- hexagonal diamond silicon: PBE hole conductivity effective mass (directional harmonic mean) 0.261 m₀; vs expt.: Si (phase not stated): hole mass 0.16 m_e (smallest effective mass)
- ordered Sn0.25Si0.75S2 (space group No. 5), sheared by +1.8% between the [010] and [001] axes: PBE (remark: doubtful) hole conductivity effective mass (directional harmonic mean) 1.608 m₀
- ordered Al0.5Sc0.25In0.25N (space group No. 160): PBEsol hole conductivity effective mass (directional harmonic mean) 0.692 m₀
- GeSi3O8 (space group C2), +1% biaxial strain in the (001) plane: PBEsol hole conductivity effective mass (directional harmonic mean) 2.384 m₀, strain energy Es 0.219 meV/atom, avg. in-plane stress (+ = tension) 0.513 GPa
- ilmenite magnesium metastannate: revPBE hole conductivity effective mass (directional harmonic mean) 2.056 m₀
- Sn4SSe3 (space group Pm), -1% uniaxial strain along [001]: PBE (remark: doubtful) hole conductivity effective mass (directional harmonic mean) 0.318 m₀
- Ga4Cl7 (space group No. 166): r2SCAN hole conductivity effective mass (directional harmonic mean) 2.744 m₀
- ordered Cs0.5Na0.5PbBr3 (space group No. 123): PBE hole conductivity effective mass (directional harmonic mean) 0.147 m₀